Q: What does DFT (PBE) give for ordered GaP0.6As0.4 (R3m) (-1.5% uniaxial strain along [1-100])?
A: The me* is 0.07 m_0.

Task: estimate the PET-MAD-S 1.6 (machine-learned potential) result for Sc2Ge2Te5 (P3m1) (P3m1 order with 36% unlike pairs) (remark: doubtful: it includes the strain energy of another functional's geometry).
Answer: energy difference ΔE with respect to the P-3m1 ordered configuration 4.803 meV/atom

Q: What does DFT (PBE) give for ordered Hf0.5Zr0.5O2 (Pc) (-1.6% biaxial strain in the (001) plane)?
A: The average volume per atom is 11 Å³ per atom.

Q: What does DFT (PBE) give for Rb3K3Au2O2 (P-4m2) (+2.4% uniaxial strain along [110])?
A: The strain energy is 1.250 meV/atom and the uniaxial stress (tension positive) is 0.553 GPa.

Task: estimate the SevenNet-l3i5 (machine-learned potential) result for Tl3As5O9 (P31m) (remark: without LO-TO splitting).
Answer: top zone-centre optical mode 792 cm⁻¹

Task: estimate the SevenNet-l3i5 (machine-learned potential) result for ZnCd5S5Se (P2) (-3% uniaxial strain along [001]).
Answer: average volume per atom 26 Å³ per atom

Task: estimate the PBEsol+SOC result for B2 LuIr (Pm-3m) (-0.5% biaxial strain in the (001) plane) (remark: doubtful).
Answer: DOS within ~0.2 eV of EF 0.197 states/eV per atom and Fermi velocity averaged over the Fermi surface 2.281 10⁵ m/s

Q: What does DFT (r2SCAN) give for Hf5N5O2 (C2/m) (-1% uniaxial strain along [010])?
A: The DOS within ~0.4 eV of EF is 0.097 states/eV per atom, the strain energy is 2.001 meV/atom and the uniaxial stress (tension positive) is -5.430 GPa.